Computed values

With HSE06 on r²SCAN geometries, we obtain for an O atom (bonded to 2 In and 1 Zn at 1.93 to 2.11 Å) in amorphous InGaZnO4 of low density (5.53 g/cm³) (defect-free, quenched sample 3) (remark: such values missed their lab check; a learned potential made the glass) a nuclear quadrupole coupling constant C_Q of ¹⁷O of 5.46 MHz.